hexagonal SrPtAs (space group P6_3/mmc, no. 194), ε_[1-100] = -2.4%, uniaxial
functional: PBE
mean density of states in a window of roughly ±0.2 eV centred on EF: 0.617 states/eV per atom
E_strained − E_unstrained: 4.546 meV per atom
tension-positive uniaxial stress: -2.460 GPa

tetragonal Sr2RuNbO6 (space group I4/m, no. 87), (001) biaxial strain, ε = -0.5%
functional: PBEsol
mean density of states in a window of roughly ±0.2 eV centred on EF: 0.329 states/eV per atom
spin polarization near the Fermi level: -72.04 %
max. atomic spin moment ms: 0.731 μB
E_strained − E_unstrained: 0.679 meV per atom
mean biaxial stress (tension positive): -1.776 GPa

trigonal CuInSn2 (space group P-3m1, no. 164), cell parameters taken from AuInSn2
functional: rev-vdW-DF2
mean density of states in a window of roughly ±0.2 eV centred on EF: 0.381 states/eV per atom
average vF: 8.860 10⁵ m/s

monoclinic Fe3PtB4 (space group Pm, no. 6)
functional: BLYP
remark: doubtful: the average over energy may be far from the value at the Fermi level itself, and can even change the other way
mean density of states in a window of roughly ±0.2 eV centred on EF: 0.594 states/eV per atom

orthorhombic CrNbSe4 (space group Cmmm, no. 65)
functional: r2SCAN
mean density of states in a window of roughly ±0.2 eV centred on EF: 0.363 states/eV per atom
spin polarization near the Fermi level: 53.11 %
max. atomic spin moment ms: 2.860 μB

Nb2Cu3Ag (space group R-3m)
functional: PBE
mean density of states in a window of roughly ±0.2 eV centred on EF: 1.648 states/eV per atom

orthorhombic SrBi (space group Cmcm, no. 63)
functional: PBE
mean density of states in a window of roughly ±0.2 eV centred on EF: 0.800 states/eV per atom
average vF: 4.016 10⁵ m/s

rhombohedral BVSi2 (space group R3m, no. 160), P = 8 GPa
functional: revTPSS
mean density of states in a window of roughly ±0.2 eV centred on EF: 0.437 states/eV per atom
average vF: 4.790 10⁵ m/s

trigonal HfMoCN (space group P3m1, no. 156), (0001) biaxial strain, ε = -3%
functional: LAK
mean density of states in a window of roughly ±0.2 eV centred on EF: 0.341 states/eV per atom
average vF: 3.776 10⁵ m/s

Ti2CGe MAX phase (space group P63/mmc)
functional: SCAN
mean density of states in a window of roughly ±0.2 eV centred on EF: 0.391 states/eV per atom

WVS4, 2D form, +2.4% equibiaxial in-plane strain
functional: r2SCAN
mean density of states in a window of roughly ±0.2 eV centred on EF: 0.414 states/eV per atom
E_strained − E_unstrained: 16.76 meV per atom
average in-plane stress σ2D (+ tensile, − compressive): 3.616 N/m

TaReSe4 (space group P-6m2), at 2 GPa
functional: r2SCAN+rVV10
mean density of states in a window of roughly ±0.2 eV centred on EF: 0.716 states/eV per atom

orthorhombic Ba4Bi2PN (space group Amm2, no. 38)
functional: r2SCAN+SOC
remark: doubtful
mean density of states in a window of roughly ±0.2 eV centred on EF: 0.447 states/eV per atom

tetragonal FePtCo6 (space group P4/mmm, no. 123), +5.4% shear deformation between [001] and [100]
functional: PBEsol
mean density of states in a window of roughly ±0.2 eV centred on EF: 1.184 states/eV per atom
spin polarization near the Fermi level: -60.18 %
max. atomic spin moment ms: 2.536 μB
E_strained − E_unstrained: 15.05 meV per atom
shear component of the stress tensor: 7.946 GPa

WVO4 (space group Cmmm), +1% biaxial strain in the (001) plane
functional: PBE
mean density of states in a window of roughly ±0.2 eV centred on EF: 0.603 states/eV per atom
E_strained − E_unstrained: 3.004 meV per atom
mean biaxial stress (tension positive): 4.750 GPa

B2 PtAl
functional: r2SCAN
mean density of states in a window of roughly ±0.2 eV centred on EF: 0.314 states/eV per atom
average vF: 9.945 10⁵ m/s